When tetragonal MoRuRhSi (I4/mmm) is calculated with PET-OMat-S (machine-learned potential) (remark: doubtful: the cell and its end members may not have kept one structure), the mixing energy relative to MoRu₂Si and MoRh₂Si in the P4/mmm structure is -25.28 meV/atom.